First-principles data

ZrCl4 adsorbed on 4H-SiC(000-1), with one H on each top C atom, coverage 1.02 per nm², intact by r²SCAN+rVV10 → closest nonbonded contact between adsorbate Zr and surface H 3.18 Å, largest Δd(Zr-Cl) on adsorption 0.003 Å